Calculated properties

Within r2SCAN+rVV10, the band of the C-H stretch of CH3 bonded to N (the lower in wavenumber of 2 such; one mode per cell) at the reacting site after the step Ge-H* + Hf(NEtMe)4 → Ge-NEtMe* + HfH(NEtMe)3 on H–Ge(100)(2×1) with one Ge–H bond per dimer atom (1.3 nm² cell) (remark: not checked against measurements; the product may have lower forms) is found to have a surface-normal component of the infrared intensity per cell of 10 km/mol.
Nb on Hf's site next to interstitial O in monoclinic HfO2 (P21/c) (in its lowest form at each charge) was studied in DFT (r2SCAN) (remark: the supercell may bias an open shell's anisotropy; not checked against measurements), where its sensitivity of the defect formation energy to biaxial tensile strain in the (001) plane, charge state -2, electron chemical potential at the VBM equals 43 meV/% and its slope of defect formation energy vs. tensile strain, uniaxial stress along [100], charge -2, Fermi level at the valence band edge equals -8 meV/%.